Formula & Case & Theory & Remark & log10 of the uptake rate on TiN(100) over that on Si3N4 at 350 °C \\
\hline
bare TiN(100) versus amorphous Si3N4 with 4.3 NH2 and 4.3 NH per nm² & initial uptake of (2,4-dimethylpentadienyl)(ethylcyclopentadienyl)ruthenium after the inhibitor 3-hexyne (100 Pa; a full layer wherever it stays), precursor at 10 Pa & transition-state theory on rev-vdW-DF2//r2SCAN+rVV10 (no better than guessing on published processes) & this method missed its lab check on sticking probabilities; first steps on ideal surfaces, not a film's selectivity; one patch of a glass that a learned potential made; the slab has a lower form; this approach missed its lab check on selectivity; uptake on Si3N4 may be too low; uptake on TiN(100) is rough & -30.1 \\